gallium antimonide (GaSb) in F4̄3m, stretched along [211], otherwise unconstrained | PBEsol (remark: not checked against measurements) | engineering tensile strain at peak stress 20 %
aluminum antimonide (AlSb) in F4̄3m, stretched along [111], otherwise unconstrained | RPBE (remark: not checked against measurements) | engineering tensile strain at peak stress 16.5 %